Computed values

1T-titanium(IV) telluride (P-3m1), Ta(Ti), 1-in-9 replacement | r2SCAN+D3(BJ) | lattice constant a: 3.766 Å | unit-cell edge length c: 6.617 Å | ⟨dNN⟩ (dopant site, 6-fold coordination): 2.783 Å | lattice volume change on a per-atom basis: 0.284 %